Computed values

amorphous InGaZnO4 of low density (5.24 g/cm³), Ga atom (bonded to 4 O; 3.94 Å from the defect) at an O vacancy holding one H (charge -1; as H on metal; the missing O was bonded to 2 In and 2 Zn; nearest metals In at 1.5 Å, In at 2.1 Å, Zn at 2.5 Å, Zn at 2.6 Å and Ga at 3.9 Å)
functional: LAK on r2SCAN geometries
remark: such values missed their lab check; a learned potential made the glass; metals trap two of the electrons, and in HSE06 such forms are almost never as stable as charge +1
⁷¹Ga quadrupolar coupling constant C_Q: 11.4 MHz